Simulation summary

C2 Hf1 Ta1 (Cm) / r2SCAN+rVV10 (remark: doubtful: it includes the strain energy of another functional's geometry) / E_f: -1.00 eV atom⁻¹
La1 O6 Sc2 Y1 (Cm) / PBEsol (remark: doubtful: it includes the strain energy of another functional's geometry) / E_f: -3.54 eV atom⁻¹